With r2SCAN with HSE06 band edges, we obtain for Hf2Si on Si(110) (remark: this method failed its lab check) an electron injection barrier of 0.36 eV and a hole injection barrier of 0.76 eV.
With r2SCAN with HSE06 band edges, we obtain for Pd2B on top of N-terminated diamond(001) (remark: this method failed its lab check) an electron injection barrier of 3.39 eV and a hole injection barrier of 1.90 eV.
With r2SCAN with HSE06 band edges, we obtain for Os on top of InAs(110) (remark: this method failed a lab check: a barrier's change between two contacts on one III–V crystal; this method failed a lab check: a barrier's change between two nitrides or other such compounds on Si or Ge) an electron injection barrier of -0.83 eV and a hole injection barrier of 1.08 eV.
With r2SCAN+rVV10 with HSE06 band edges, we obtain for P63/mmc Ti3SiC2(0001) on I-42d AgAlS2(103) (remark: this method failed a lab check: a barrier's change between two metals on one substrate) an electron injection barrier of 0.73 eV and a hole injection barrier of 2.46 eV.
Calculations on Bi2O3(−101) with a Rh(111) overlayer with r2SCAN+rVV10 with HSE06 band edges yield an electron injection barrier of 1.71 eV.
Calculations on a film of Nb3Si(100) on SrO(100) with r2SCAN+rVV10 with HSE06 band edges (remark: this method failed a lab check: a barrier's change between two metals on one substrate) yield an electron injection barrier of 1.18 eV and a hole injection barrier of 3.59 eV.
With r2SCAN with HSE06 band edges, we obtain for ScH2 on c-BN(001) (remark: this method failed its lab check) an electron injection barrier of 3.30 eV and a hole injection barrier of 2.48 eV.
With r2SCAN+rVV10 with HSE06 band edges, we obtain for Ir(111) on LiTaO3(10−10) (lithium niobate structure) an electron injection barrier of 1.82 eV.